Simulation summary

We ran PBEsol on non-polar orthorhombic (Pbcn) Hf0.5Zr0.5O2 with Sc on 3.12% of the cation sites and Ta on 3.12% of the cation sites (stress-free, one quasi-random Hf15Zr15ScTaO64 cell) (remark: not checked against measurements) and found that its computed energy band gap (counting any defect levels) is 4.25 eV.